wurtzite GaN (space group No. 186), Zn_Ga-Mg_Ga associate, charge -1, spin 1/2, about C1 symmetry, nucleus: N with 2 Ga at 1.92 to 1.93 Å, 1 Zn at 2.06 Å and 1 Mg at 2.10 Å, with the most spin | r2SCAN on HSE06 geometries | ¹⁴N nuclear quadrupole coupling constant 2.99 MHz | Voronoi spin population of the atom 0.473 electrons
wurtzite AlN, point defect Ta_Al, charge 0, spin 1, about C3v symmetry, nucleus: N with 3 Al at 1.86 to 1.89 Å and 1 Ta at 2.04 Å, 2.04 Å from the atom with the most spin, mean of 3 alike | r2SCAN on HSE06 geometries | ¹⁴N nuclear quadrupole coupling constant 0.47 MHz | Voronoi spin population of the atom 0.088 electrons